Computed values

## Al2Ga3N3O3 (No. 25)
vdW-DF-cx results
volume: 12.1 Å³/atom

## ZrRuAuZn (No. 47)
DFT-r2SCAN results
energy of formation: -0.40 eV/atom

## Be4CdTe5 (No. 119), ε = +1.6% along [001], all other strain components zero
DFT-PBEsol results
remark: without LO-TO splitting
top optical phonon: 509 cm-1

## MgBe3Se4 (No. 186)
mBEEF results
remark: doubtful: it includes the strain energy of another functional's geometry
energy of mixing from MgSe and BeSe in the P63mc structure: 56.53 meV/atom

## HfSnTe4 (No. 82)
PET-OMAD-S (machine-learned potential) results
elastic constant C44: 12.62 GPa
Poisson's ratio (Hill average): 0.241
longitudinal speed of sound in a polycrystal: 1.820 km/s
transverse speed of sound in a polycrystal: 1.063 km/s
elastic Debye temperature: 106.6 K

## TiSTe (P-6m2), at 6 GPa
rVV10 results
density of states within about 0.2 eV of the Fermi level: 0.838 states/eV per atom
spin polarisation near the Fermi level: 24.35 %
largest spin moment on one atom: 0.198 μB

## Zn2Sn2Sb3P (No. 5)
DFT-PBEsol results
energy of formation: -0.04 eV/atom

## ScZrTe (P4/nmm)
DFT-r2SCAN results
phonon-limited resistivity at 300 K: 29.1 μΩ cm